[DFT (r2SCAN)] Sr8Cd2In2SnSi3 in Fmm2: mean nearest-neighbour (NN) distance of tin for a coordination number of 2 = 2.909 Å